{"formula": "GeSiO4", "sg": "Cmmm", "case": "(010) surface, 6.1 Å film", "xc": "PET-OMAD-S (machine-learned potential)", "surface energy [J/m2]": 0.89}
{"formula": "zinc-blende ZnSe", "sg": "F-43m", "case": "(110) surface, 10.0 Å film", "xc": "SCAN", "remark": "doubtful: it includes the strain energy of another functional's geometry", "surface energy [J/m2]": 0.44, "measured": "surface energy 0.6 J/m² ((110) face, fracture energy, fracture experiments)"}
{"formula": "NaCl-type cadmium(II) sulfide", "case": "(110) slab, 13.4 Å thick", "xc": "PBE", "remark": "doubtful: it includes the strain energy of another functional's geometry", "surface energy [J/m2]": 0.57}
{"formula": "rock-salt lead(II) selenide", "case": "(001) slab, 9.3 Å thick", "xc": "PBE", "remark": "doubtful: it includes the strain energy of another functional's geometry", "surface energy [J/m2]": 0.21}
{"formula": "vacancy-ordered double perovskite Rb2WCl6", "sg": "Fm-3m", "case": "(111) surface, 17.0 Å film", "xc": "PBE", "remark": "doubtful: it includes the strain energy of another functional's geometry", "surface energy [J/m2]": 0.05}
{"formula": "Al2Ga2InSb5", "sg": "No. 160", "case": "(11-20) slab, 4.4 Å thick", "xc": "PBEsol", "surface energy [J/m2]": 0.46}
{"formula": "gallium(III) nitride", "sg": "No. 166", "case": "(11-20) slab, 7.9 Å thick", "xc": "PBEsol", "surface energy [J/m2]": 1.71}
{"formula": "FeB-type hafnium monosilicide", "case": "(100) slab, 6.9 Å thick", "xc": "RPBE", "remark": "doubtful: it includes the strain energy of another functional's geometry", "surface energy [J/m2]": 2.36}
{"formula": "ZnCuAgPt", "sg": "No. 25", "case": "(110) slab, 4.5 Å thick", "xc": "PBEsol", "surface energy [J/m2]": 1.28}
{"formula": "ZnPdMg2", "sg": "No. 123", "case": "(110) slab, 6.8 Å thick", "xc": "PBE", "remark": "doubtful: it includes the strain energy of another functional's geometry", "surface energy [J/m2]": 0.88}
{"formula": "arsenopyrite-type RuSbTe", "case": "(001) slab, 9.1 Å thick", "xc": "LDA", "remark": "doubtful: it includes the strain energy of another functional's geometry", "surface energy [J/m2]": 1.06}
{"formula": "Ga2InP3", "sg": "No. 44", "case": "(010) slab, 11.8 Å thick", "xc": "PBEsol", "surface energy [J/m2]": 0.83}
{"formula": "Pt2Ti2GeSi", "sg": "No. 160", "case": "(11-20) slab, 4.2 Å thick", "xc": "PET-OMat-S (machine-learned potential)", "surface energy [J/m2]": 1.77}
{"formula": "Mg2ZnO3", "sg": "P-3m1", "case": "(11-20) surface, 4.5 Å film", "xc": "rigid-ion Morse (force field)", "surface energy [J/m2]": 2.03}
{"formula": "Rh2O3(II)-type aluminium oxide", "case": "(010) slab, 7.2 Å thick", "xc": "PBE+D3(BJ)", "remark": "doubtful: it includes the strain energy of another functional's geometry", "surface energy [J/m2]": 2.40, "measured": "Al2O3 (phase not stated): mean surface energy 0.905 J/m² (polycrystal)"}
{"formula": "SnSiO4", "sg": "Pmn21", "case": "(100) surface, 4.5 Å film", "xc": "PBEsol", "remark": "doubtful: it includes the strain energy of another functional's geometry", "surface energy [J/m2]": 1.96}
{"formula": "LaFeSi", "sg": "P4/nmm", "case": "(101) surface, 10.5 Å film", "xc": "r2SCAN", "remark": "doubtful: it includes the strain energy of another functional's geometry", "surface energy [J/m2]": 1.42}
{"formula": "InSc2N3", "sg": "No. 139", "case": "(110) slab, 4.6 Å thick", "xc": "PBE", "surface energy [J/m2]": 0.95}
{"formula": "InBPAs", "sg": "No. 156", "case": "(11-20) slab, 7.4 Å thick", "xc": "PBE", "remark": "doubtful: it includes the strain energy of another functional's geometry", "surface energy [J/m2]": 0.14}
{"formula": "thallium antimony telluride", "sg": "No. 166", "case": "(11-20) slab, 11.2 Å thick", "xc": "PBE", "surface energy [J/m2]": 0.30}
{"formula": "ZnTe", "sg": "F-43m", "case": "(110) surface, 10.9 Å film", "xc": "RPBE+D3(BJ)", "remark": "doubtful: it includes the strain energy of another functional's geometry", "surface energy [J/m2]": 0.64, "measured": "surface energy 0.56 J/m² ((110) face, fracture energy, fracture experiments)"}
{"formula": "AlCuTa2", "sg": "No. 47", "case": "(110) slab, 9.2 Å thick", "xc": "PBEsol", "surface energy [J/m2]": 2.29}
{"formula": "Hf5CN4", "sg": "No. 87", "case": "(110) slab, 10.2 Å thick", "xc": "PET-OMAD-S (machine-learned potential)", "surface energy [J/m2]": 2.16}
{"formula": "FeNiB2", "sg": "Pmc21", "case": "(010) surface, 3.9 Å film", "xc": "PBEsol", "surface energy [J/m2]": 2.93}